Relaxed structures from a DFT study of octafluorocyclobutane adsorbed on bare monoclinic HfO2(001)

They can include metastable forms and reference structures, such as a clean host or a free molecule. Learned potentials proposed many of the starting structures, and made any amorphous part.

A slab (C4F8Hf32O64), relaxed in r2SCAN+rVV10 with the first 24 atoms held:
108
Lattice="10.179 0 0 0 10.3684 0 0 0 31" pbc="T T F"
O 4.043 3.686 5
O 9.132 3.686 5
O 4.043 8.87 5
O 9.132 8.87 5
O 1.29 1.035 5.263
O 6.38 1.035 5.263
O 1.29 6.219 5.263
O 6.38 6.219 5.263
Hf 2.806 4.949 5.895
Hf 7.896 4.949 5.895
Hf 2.806 10.133 5.895
Hf 7.896 10.133 5.895
Hf 0.106 2.399 6.099
Hf 5.196 2.399 6.099
Hf 0.106 7.583 6.099
Hf 5.196 7.583 6.099
O 1.55 3.67 6.667
O 6.64 3.67 6.667
O 1.55 8.854 6.667
O 6.64 8.854 6.667
O 3.633 1.3 6.998
O 8.723 1.3 6.998
O 3.633 6.484 6.998
O 8.723 6.484 6.998
O 3.924 3.967 7.595
O 9.014 3.966 7.595
O 3.927 9.151 7.592
O 9.013 9.151 7.598
O 0.873 1.602 7.987
O 5.964 1.6 7.985
O 0.875 6.784 7.986
O 5.964 6.784 7.983
Hf 2.461 2.817 8.472
Hf 7.55 2.818 8.474
Hf 2.463 8.001 8.47
Hf 7.549 8.002 8.474
Hf 4.746 0.238 8.817
Hf 9.834 0.241 8.819
Hf 4.743 5.426 8.816
Hf 9.834 5.423 8.816
O 1.226 4.175 9.295
O 6.316 4.179 9.293
O 1.234 9.37 9.284
O 6.32 9.364 9.295
O 3.199 1.325 9.726
O 8.286 1.323 9.729
O 3.198 6.509 9.724
O 8.288 6.507 9.724
O 3.581 3.866 10.211
O 8.672 3.862 10.214
O 3.594 9.053 10.204
O 8.676 9.05 10.22
O 5.556 1.013 10.648
O 0.461 6.188 10.645
O 5.559 6.203 10.639
O 0.463 1.009 10.652
Hf 2.037 4.948 11.121
Hf 7.131 4.956 11.118
Hf 2.045 10.134 11.113
Hf 7.134 10.14 11.124
Hf 4.315 2.373 11.463
Hf 9.408 2.37 11.473
Hf 4.329 7.565 11.463
Hf 9.415 7.556 11.466
O 5.892 3.607 11.947
O 0.845 8.748 11.92
O 0.815 3.589 11.957
O 5.927 8.771 11.954
O 2.845 1.228 12.346
O 2.858 6.414 12.339
O 7.941 6.42 12.345
O 7.95 1.218 12.355
O 3.145 3.892 12.936
O 8.231 3.899 12.928
O 3.177 9.074 12.915
O 8.255 9.084 12.972
O 0.126 1.529 13.294
O 5.219 1.531 13.27
O 0.141 6.702 13.27
O 5.233 6.713 13.27
Hf 1.587 2.787 13.84
Hf 6.652 2.82 13.832
Hf 1.615 7.961 13.803
Hf 6.686 7.975 13.841
Hf 3.974 0.241 14.04
Hf 3.975 5.429 14.036
Hf 9.068 5.418 14.039
Hf 9.043 0.264 14.087
O 0.474 9.343 14.621
O 0.403 4.152 14.682
O 5.472 4.172 14.691
O 5.492 9.341 14.673
O 2.744 1.506 14.946
O 7.787 1.567 14.927
O 2.747 6.686 14.944
O 7.82 6.66 14.944
F 8.372 9.399 16.142
F 10.131 0.962 16.425
F 9.81 7.936 16.982
C 9.296 9.138 17.128
C 0.138 10.322 17.308
F 1.406 9.956 17.355
F 7.405 9.771 18.547
C 8.692 9.434 18.551
C 9.684 0.278 18.716
F 9.077 1.462 18.771
F 8.914 8.445 19.418
F 0.361 0.146 19.73

A slab (C4F8Hf32O64), relaxed in r2SCAN+rVV10 with the first 24 atoms held:
108
Lattice="10.179 0 0 0 10.3684 0 0 0 31" pbc="T T F"
O 4.043 3.686 5
O 9.132 3.686 5
O 4.043 8.87 5
O 9.132 8.87 5
O 1.29 1.035 5.263
O 6.38 1.035 5.263
O 1.29 6.219 5.263
O 6.38 6.219 5.263
Hf 2.806 4.949 5.895
Hf 7.896 4.949 5.895
Hf 2.806 10.133 5.895
Hf 7.896 10.133 5.895
Hf 0.106 2.399 6.099
Hf 5.196 2.399 6.099
Hf 0.106 7.583 6.099
Hf 5.196 7.583 6.099
O 1.55 3.67 6.667
O 6.64 3.67 6.667
O 1.55 8.854 6.667
O 6.64 8.854 6.667
O 3.633 1.3 6.998
O 8.723 1.3 6.998
O 3.633 6.484 6.998
O 8.723 6.484 6.998
O 3.924 3.967 7.598
O 9.017 3.966 7.591
O 3.924 9.149 7.595
O 9.014 9.151 7.595
O 0.875 1.599 7.983
O 5.964 1.6 7.986
O 0.875 6.783 7.985
O 5.962 6.786 7.987
Hf 2.46 2.816 8.473
Hf 7.553 2.816 8.47
Hf 2.461 8.001 8.474
Hf 7.551 8.001 8.472
Hf 4.745 0.238 8.816
Hf 9.834 0.24 8.817
Hf 4.744 5.424 8.819
Hf 9.836 5.421 8.817
O 1.231 4.179 9.294
O 6.324 4.186 9.283
O 1.227 9.362 9.293
O 6.316 9.358 9.294
O 3.199 1.322 9.724
O 8.288 1.324 9.724
O 3.196 6.506 9.729
O 8.289 6.508 9.726
O 3.587 3.865 10.22
O 8.684 3.867 10.203
O 3.583 9.044 10.214
O 8.671 9.048 10.211
O 0.47 1.017 10.639
O 5.551 1.002 10.645
O 0.466 6.196 10.648
O 5.553 6.191 10.653
Hf 7.134 4.948 11.112
Hf 2.045 4.954 11.124
Hf 2.041 10.138 11.118
Hf 7.126 10.13 11.121
Hf 4.325 2.37 11.466
Hf 9.419 2.379 11.463
Hf 4.319 7.552 11.474
Hf 9.405 7.556 11.464
O 5.936 3.56 11.918
O 0.803 8.789 11.948
O 0.838 3.584 11.953
O 5.905 8.771 11.957
O 2.852 1.232 12.345
O 7.947 1.228 12.339
O 7.936 6.41 12.347
O 2.861 6.399 12.355
O 8.268 3.887 12.914
O 3.143 9.08 12.928
O 8.236 9.074 12.936
O 3.166 3.896 12.971
O 0.143 1.526 13.269
O 5.23 1.516 13.27
O 0.13 6.713 13.27
O 5.216 6.712 13.294
Hf 1.596 2.788 13.841
Hf 6.706 2.773 13.801
Hf 1.564 8 13.833
Hf 6.676 7.97 13.841
Hf 3.978 0.232 14.039
Hf 9.066 0.242 14.037
Hf 9.063 5.423 14.04
Hf 3.956 5.444 14.085
O 5.566 4.158 14.616
O 0.402 4.154 14.672
O 5.492 9.335 14.682
O 0.384 9.352 14.691
O 2.729 1.472 14.943
O 7.838 1.499 14.943
O 2.7 6.746 14.928
O 7.833 6.688 14.946
F 3.289 4.194 16.134
F 5.042 6.119 16.455
F 4.728 2.712 16.943
C 4.216 3.912 17.112
F 6.512 4.725 17.329
C 5.242 5.089 17.31
C 3.62 4.182 18.543
F 2.339 4.541 18.547
C 4.63 5.375 18.735
F 4.042 6.565 18.841
F 3.824 3.168 19.385
F 5.497 5.192 19.731
